Simulation summary

Compound	Space group	Method	Remark	Result
AgTl₂LiSe₄	I4̄, no. 82	r2SCAN+rVV10	-	average volume of lithium atoms by Bader partitioning 3.8 Å3; average volume of thallium atoms by Bader partitioning 26.5 Å3; average volume of silver atoms by Bader partitioning 24.0 Å3; average volume of selenium atoms by Bader partitioning 35.3 Å3
Nd4N2Te3	Pnma	r2SCAN+rVV10	4f levels left out	slope of Eg versus pressure -42.7 meV/GPa; calculated band gap volume deformation potential 2.42 eV; calculated direct band gap deformation potential ∂Eg,dir/∂ln V 3.20 eV; bulk modulus 56.8 GPa
PbMnPuO6	P-31c	r2SCAN shifted to the HSE06 gap	-	refractive index extrapolated to infinite wavelength 2.48; electronic contribution to the dielectric constant 6.16; n(589 nm) 2.83; birefringence Δn at long wavelengths 0.194; birefringence at 589 nm 0.199; lowest photon energy with direct absorption coefficient α_dir ≥ 1 μm⁻¹ 2.15 eV
Ba2Ag3In5	Ibam	DFT (r2SCAN)	-	In 5p orbital occupancy per atom 2.4; normalized first moment of the occupied In 5p projected density of states about EF -2.27 eV
NbKSe₂	P6₃/mmc, no. 194	DFT (r2SCAN)	-	electron effective mass in the ab plane 1.1 m_e; effective mass of electrons along the crystallographic c axis 0.58 m_e
MnCoTe	F4̄3m, no. 216	DFT (r2SCAN)	-	nearest-neighbour bond length d(Co–Mn) 2.53 angstrom; nearest-neighbour bond length d(Co–Te) 2.53 angstrom
C₁₀H₁₂N₈S₂Zn	C2/c, no. 15	r2SCAN+rVV10 shifted to the HSE06 gap	-	index of refraction at 38° to the a-axis for a wavelength of 589 nm 1.59; nb(589 nm) 1.72; n(589 nm) at 25° from c 1.90
Zn₂Sr₂Si₃	Cmcm, no. 63	DFT (r2SCAN)	-	C_abs/V of a small sphere in water (400–700 nm) 11 μm²/μm³; C_abs/V of a small sphere in water (700–1350 nm) 5.6 μm²/μm³
Y3Ni2Cu9	Immm	DFT (r2SCAN)	-	perceptual lightness L* 81; a* coordinate in CIELAB color space 3; b* coordinate in CIELAB colour space 4; chroma C* 5
RuCuBiO₅	C2/c, no. 15	hybrid DFT (HSE06)	-	calculated minimum vertical gap between the valence and conduction bands 0.53 eV; calculated band-gap energy (incl. SOC) 0.41 eV; calculated direct band gap with SOC 0.46 eV
MgAg₂GeTe₄	I4̄2m, no. 121	r2SCAN+rVV10 shifted to the HSE06 gap	-	refractive index perpendicular to the c axis at 589 nm 2.71; RI at 589 nm (along c) 3.16
ordered InI₀.₇₅Br₀.₂₅	P2/c, no. 13	r2SCAN+rVV10	-	principal component of the electric field gradient at the bromine site 4.65 ×10²¹ V/m²; quadrupole asymmetry parameter for bromine 0.73; unsigned quadrupole coupling constant (QCC) of Br 34.7 MHz; highest ν_NQR(Br) 18.8 MHz